## (1 0 0) CdHgOSe surface (Pca2<sub>1</sub>), thickness t = 16.7 Å
PBEsol results
VBM depth below vacuum: 5.4 eV

## (1 0 0) BaMgO<sub>2</sub> surface (P4/nmm), thickness t = 9.8 Å
PBEsol+D3 results
VBM depth below vacuum: 4.1 eV

## Ge<sub>3</sub>As<sub>2</sub>P (C2/m), 2D form, number of layers: 2
r2SCAN+D3(BJ) results
VBM depth below vacuum: 5.2 eV

## (1 0 0) AgCuIn<sub>2</sub>S<sub>4</sub> surface (I-42m), thickness t = 8.5 Å
r²SCAN results
VBM depth below vacuum: 6.0 eV

## (0 1 0) ordered In<sub>0.25</sub>Al<sub>0.75</sub>P surface (Cm), thickness t = 3.9 Å
r2SCAN+D4 results
VBM depth below vacuum: 6.1 eV

## (1 0 0) Rb<sub>2</sub>PBr<sub>5</sub> surface (I4mm), thickness t = 7.7 Å
WC results
VBM depth below vacuum: 5.8 eV

## (11-20) RbScS<sub>2</sub> surface (R-3m), thickness t = 9.5 Å
HISS results
VBM depth below vacuum: 5.1 eV

## RhPoBr, 2D form
HISS results
VBM depth below vacuum: 6.2 eV